Computed values

We ran r²SCAN+rVV10 on the band of the O-H stretch of weakly hydrogen-bonded OH bonded to Si (one mode per cell) at the reacting site after the step Mo(CO)6 → Mo(CO)5* + CO on α-cristobalite SiO2(101) with 4.9 single silanols per nm² (1.6 nm² cell) (remark: the product may have lower forms) and found that its d_avg of the bonds involved in the stretching mode is 0.962 angstrom, its longitudinal Cartesian force constant between the bonded atoms is 49.4 eV/Å² and its H-bond length d(H···O) is 2.44 angstrom.
We ran DFT-PBEsol on the band of the antisymmetric N-H stretch of NH2 bonded to Si (one mode per cell) at the reacting site after the step NH3(g) → NH2* + H* (at two bonded surface atoms (bare Si and bare Si)) on otherwise H-terminated Si(110) (1.3 nm² cell) (remark: the product may have lower forms) and found that its d_avg of the bonds involved in the stretching mode is 1.023 angstrom.